Within HSE06 on r2SCAN geometries, an In atom (bonded to 5 O; to 6 O without the defect; 2.06 Å from the defect) at an O vacancy (charge +2; the missing O was bonded to 3 In; nearest metals In at 2.1 Å, In at 2.1 Å, In at 2.7 Å, Zn at 3.0 Å and In at 3.8 Å) in amorphous indium-zinc oxide (5:1 In:Zn) (remark: such values missed their lab check, which had only other elements; a learned potential made the glass) is found to have a QCC C_Q for In-115 of 250 MHz. An In atom (bonded to 4 O; to 5 O without the defect; 2.46 Å from the defect) at an O vacancy (charge +2; the missing O was bonded to 2 In and 1 Zn; nearest metals In at 2.3 Å, In at 2.5 Å, Zn at 2.8 Å, Ga at 2.9 Å and Ga at 3.0 Å) in amorphous phase of In-Ga-Zn-O with 2:1:3 cation stoichiometry was studied in HSE06 on r2SCAN geometries (remark: such values missed their lab check, which had only other elements; a learned potential made the glass), where its QCC C_Q for In-115 equals 258 MHz.